Crystal  Symmetry  Case  Theory  Remark  Result
alpha-quartz silicon(IV) oxide  -  substitutional Sn on the Si site  r2SCAN meta-GGA  -  r_min(Sn–O), charge state q = +1 1.88 Å; magnitude of the Sn displacement from its lattice site for defect charge +1 0.45 Å; r_min(Sn–O), charge state q = 0 1.91 Å; magnitude of the Sn displacement from its lattice site for defect charge 0 0.11 Å; r_min(Sn–O), charge state q = -1 2.00 Å; magnitude of the Sn displacement from its lattice site for defect charge -1 0.39 Å
hydrogenated amorphous silicon carbide (SiC:H) with 42% H (modelled as Si40C44H60)  -  one triplet O2 molecule, at one cell's bottleneck, centred 1.3 Å from the nearest atom of the undisturbed glass, closest contact O to H 2.06 Å  r2SCAN on r2SCAN+rVV10 geometries  not checked against measurements; the glass is a bond-switching model; the search can miss sites where the gas takes an electron or reacts  permeation barrier (highest point on the lowest-barrier path through the glass, relative to the free gas) 0.97 eV; diffusion activation energy ED (maximum along the most favourable pathway through the glass, measured from the most stable site) 1.00 eV
O-deficient, Al-doped monoclinic HfO₂ (P21/c), 6.25% of cation sites holding Al and 1.56% of O sites empty for charge neutrality  -  on a (111) polar-phase template at +3% epitaxial strain, in its own energetically favored orientation, one Hf₃₀Al₂O₆₃ quasirandom configuration  r2SCAN+rVV10  -  mass density ρ 9.997 g/cm³; effective polar phonon frequency 313 cm-1
Zn substituting for one Ta atom at a depth of 4.6 Å in Ta(110)  -  -  rev-vdW-DF2  -  h_Zn above the clean-surface top atomic plane -4.57 Å; Zn offset from the lattice site 0.00 Å; shortest d(Zn–Ta) 2.86 Å; Zn Bader charge -0.52 e; greatest distance moved by a host atom 0.05 Å
Si dangling bond back-bonded to three N atoms near the interface of Si₃N₄ on the polar faces of Al₀.₂₅Ga₀.₇₅N  -  5.1 Å into the amorphous Si3N4 from interface 2, the N face, (000-1), of Al0.25Ga0.75N against Si3N4, total charge 0, reaction: Si-H + H′2 → Si-H′ + HH′  HISS + transition-state theory with a kT/h prefactor  one path at one site in one model; not checked against measurements  log10 kf (kf in s⁻¹, ZPE-corrected) at 125 °C -18.9; log10 kf (kf in s⁻¹, ZPE-corrected) at 400 °C -5.7
trisilicon tetranitride  P6₃/m, no. 176  β-Si₃N₄-type lattice, compressed along [2-1-10], other strains unconstrained  GGA-PBEsol  -  σ_true (compression positive) at compressive strain ε = 0.8% 2.46 GPa; σ_true (compression positive) at compressive strain ε = 2% 6.12 GPa; σ_true (compression positive) at compressive strain ε = 4% 11.9 GPa; σ_true (compression positive) at compressive strain ε = 6% 17.2 GPa; σ_true (compression positive) at compressive strain ε = 8% 21.9 GPa; σ_true (compression positive) at compressive strain ε = 10% 26.1 GPa
germanium-I  -  F–As defect pair (Fᵢ–As_Ge), at the measured lattice, charge 0, atom: F with 4 Ge at 2.02 to 2.52 Å, part of the defect  r2SCAN ΔSCF  such values missed their lab check, which had only other elements; one k-point can split like atoms by about 0.3 eV  F 1s core-level binding energy shift relative to interstitial F in charge state -1 0.99 eV; initial-state F 1s binding-energy shift with respect to the F interstitial with charge -1 0.88 eV; final-state component of the F 1s CLS (vs. F_i with q = -1) 0.11 eV
the gas-phase dissociation InH3(PH3) → InH2(PH3) + H  -  -  ωB97M-V//ωB97X-D3(BJ)  not checked against measurements  bond dissociation energy (BDE) at 0 K 3.13 eV
divanadium hydride  C2/m, no. 12  r²SCAN meta-GGA geometry, axes labelled c, a, b from longest to shortest  r2SCAN + Boltzmann transport with a constant mean free path  this method missed its lab check; the lattice has imaginary phonons at 295 K in one or more functionals  directional mean of the ordinary Hall coefficient for ωcτ ≪ 1 at 295 K (RH < 0 for electrons) 1.54 ×10⁻¹⁰ m³/C
amorphous In-Ga oxide (In:Ga = 1:1)  -  In atom (neighbours O at 2.04, 2.16, 2.16 and 2.17 Å; nearest metal Ga at 3.41 Å; 2.03 Å from the defect) at an O vacancy (charge +1; the missing O was bonded to 3 In; nearest metals In at 2.0 Å, In at 2.0 Å, In at 2.4 Å, Ga at 3.2 Å and In at 3.5 Å)  LAK on r2SCAN geometries  a learned potential made the glass; this form is never the stable one in HSE06  integrated s spin density within the atom's PAW sphere 0.047 electrons; p component of the local spin magnetization in the PAW sphere 0.027 electrons; d contribution to the atomic spin moment inside the PAW sphere 0.006 electrons
amorphous Al2O3 with 7.2 OH per nm²  -  Si atom (bonded to 2 Cl, and to O of the surface) of intact adsorbed SiCl2, coverage 0.90 per nm²  r2SCAN on r2SCAN+rVV10 geometries  one small patch, and a learned potential made the glass; the surface is metastable, as it has a lower form; at best metastable, as a reacted form is lower; a bond of the surface opens  Bader atomic charge q(Si) in the electronic ground state 1.58 e; final-state partial charge on Si from Bader analysis, including the charge of the core hole 1.55 e; increase in the adsorbate's Bader electron population with the core hole (an overestimate of the charge transfer) 0.29
gas-phase dissociative electron attachment e⁻ + dmap → (CH3)2NCH2CHCH3⁻ + O  -  parent molecule: 1-dimethylamino-2-propoxyl radical  PBE0-D3(BJ)//ωB97X-D3(BJ)  not checked against measurements  0 K thermochemical limit for the reaction 4.10 eV
amorphous HfF₄  -  reaction Hf(C2H5)* + F* + Zn(C2H5)2(g) → Hf(C2H5)2* + ZnF(C2H5)(g) at a top Hf atom (originally bonded to 6 F), in-plane supercell area: 1.39 nm2  HSE06-D3(BJ)//r2SCAN+rVV10  not checked against measurements; one site of one small amorphous model  reaction energy of the ligand's uptake 1.04 eV
Gd-doped wurtzite GaN with Gd on 16.7% of cation sites  -  film orientation (0001), +1% biaxial strain, single quasi-random Ga₄₀Gd₈N₄₈ supercell, lowest unconstrained path located for switching 48 formula units  HSE06 on r2SCAN+rVV10 geometries  4f levels left out  calculated band-gap energy (at the transition state) 2.74 eV
the gas-phase dissociative electron attachment e⁻ + SiF2(NEtMe) → SiF(NEtMe)⁻ + F  -  -  PBE0-D3(BJ)//ωB97X-D3(BJ)  not checked against measurements  0 K thermochemical limit for the reaction 4.63 eV
second transition state in the aqueous cleavage of the Si-O bond of SiF3-OB(OH)2 (a cluster model of borosilicate glass) by water  -  3 further explicit waters, in pure water, associative path; at this point: H transfer  B3LYP-D4/C-PCM  -  r(Si–O_leaving) 1.659 Å; modulus of the imaginary frequency ωi 460 cm-1